Computed values

Formula  Symmetry  Case  Functional  Remark  Electron work function [eV]
HgS3Sn2  I4/mmm  (001) surface, 17.7 Å film  HSE  doubtful  4.2
InMgRhZr  F-43m  (110) surface, 4.6 Å film  r2SCAN+SOC  -  3.9
NiV  P4/mmm  (110) surface, 10.6 Å film  optB86b-vdW  -  4.5
CaGaPdSr  Amm2  (110) surface, 10.7 Å film  GGA-PBEsol  -  3.1
CoMnS3  P2_1/m  (010) surface, 8.2 Å film  r²SCAN  doubtful  5.4
BaAuO2  R-3m  (11-20) surface, 8.4 Å film  GGA-PBEsol  -  4.5
Sr5Ca  Pmmn  (010) surface, 12.5 Å film  rev-vdW-DF2  -  2.5
IrCu8  I4/mmm  (100) surface, 7.6 Å film  GGA-PBEsol  -  4.6
Fe7Mn  Cmmm  (100) surface, 5.6 Å film  r²SCAN  -  3.7
GeScTb  I4/mmm  (001) surface, 7.7 Å film  GGA-PBEsol  -  2.4
AsRu6Ti5  -  slab cut parallel to the (001) plane, about 13 Å thick (on the ordered crystal's own axes)  SG4  -  4.5
Nb2O8TiV  Cmmm  (100) surface, 9.9 Å film  r²SCAN  -  4.7
As2Co2Ni3  Ibam  (110) surface, 10.0 Å film  LDA  -  4.7
Mg3N3W  Cmcm  (001) surface, 6.6 Å film  r2SCAN+D3(BJ)-ATM+SOC  -  3.3
Ag2Cu7  I4/mmm  (110) surface, 5.8 Å film  r²SCAN  -  4.6
MoRh5Ga4  P4/mmm  (110) surface, 8.1 Å film  r²SCAN  -  4.7
Au6Cu5Ni  Immm  (001) surface, 6.0 Å film  HSE03  -  4.8
AgPd5  Cmmm  (010) surface, 11.7 Å film  r2SCAN+D3(BJ)-ATM+SOC  -  5.0
Pd2Ti  I4/mmm  (001) surface, 12.9 Å film  r²SCAN  -  4.6
Fe2Pd3Ni  -  (100) film, about 12 Å thick ({112} on the underlying tetragonal axes), with Mn for the outermost Fe  r²SCAN  -  4.2
Ru2CoAg  P3m1  (11-20) surface, 5.4 Å film  GGA-PBEsol  doubtful  4.4
Au2InSn  Pmmn  (100) surface, 4.2 Å film  GGA-PBEsol  -  4.2
NbW4  C2/m  (110) surface, 8.5 Å film  r2SCAN+SOC  -  4.5
AsSU  P4/nmm  (001) surface, 7.9 Å film  TM  -  3.6
AsLaPt  -  slab cut parallel to the (110) plane, about 7 Å thick (on the ordered crystal's own axes), with Eu for the outermost La  r²SCAN  -  3.7
Sc4BBrCl4  C2/m  (010) surface, 5.3 Å film  HSE  -  2.5
Ti2TaNi2Al5  P4/mbm  (100) surface, 8.6 Å film  r²SCAN  -  4.1
Hg2U  P6/mmm  (11-20) surface, 10.1 Å film  r²SCAN  -  4.1
Mo2PtC  P-3m1  (10-10) surface, 10.0 Å film  r²SCAN  -  4.2
As2AuPdSr  P4/nmm  (100) surface, 4.5 Å film  r²SCAN  doubtful  3.9
Ge2IrPt  P2_1/m  (001) surface, 6.2 Å film  r2SCAN+SOC  -  4.6
AlCu5Ni2Pt2  C2  (100) surface, 8.4 Å film  GGA-PBEsol  -  5.1